Computed values

* gaseous La(OMe)3, name: trimethoxolanthanum: ωB97M-V//ωB97X-D3(BJ) (remark: not checked against measurements) IP_vert 9.25 eV, AIE 8.27 eV, EA (vertical) 0.22 eV, AEA 0.30 eV, anion VDE 0.45 eV
* amorphous SiO<sub>2</sub> with 4.1 OH per 100 Å² of surface, reaction O-H* + Hf(MeCp)2Me(OMe) → O-Hf(MeCp)2Me* + MeOH (Hf(MeCp)2Me(OMe) = methoxo(methyl)bis(methylcyclopentadienyl)hafnium) at a full inhibitor layer of acetic acid (bound by AcOH + OH* → C2H3O2* + H2O; 3.4 per nm²), A = 1.45 nm², P = 10 Pa: transition-state theory on ωB97M-V//r²SCAN+rVV10 (remark: not checked against measurements; a spectator ligand has slipped on or left its metal; from a constrained structure, not a true saddle; one patch of a glass that a learned potential made; the slab has a lower form; with estimated vibrations) log10(k/s⁻¹) from the adsorbed state at 250 °C -10.1